Q: What does HSE06 give for Mg₄Se₃S (space group P4̄3m)?
A: The Voigt–Reuss–Hill shear modulus is 18.43 GPa, the VRH Young's modulus is 49.04 GPa, the enthalpy of mixing ΔH_mix from the F4̄3m end members MgSe and MgS is 5.470 meV/atom, the isotropic Poisson ratio (VRH) is 0.331, the longitudinal sound velocity vl (polycrystalline) is 4.924 km s⁻¹ and the polycrystalline shear wave velocity is 2.477 km s⁻¹.

Q: What does r2SCAN give for As substituting for Sn (2-fold site) in CaSn2O4 (space group Imma) (8.33% As)?
A: The net spin magnetic moment per cell is 1 μ_B and the maximum atom-resolved spin moment is 0.205 μ_B.